PET-MAD-S 1.6 (machine-learned potential) gives Mo$_4$N$_3$ in R$\bar{3}$m a ΔH$_f$ of -0.19 eV atom⁻¹.
PBEsol predicts that Sr$_4$MgTe$_5$ in R$\bar{3}$m (remark: without LO-TO splitting) has a highest Γ-point phonon frequency of 217 cm^-1.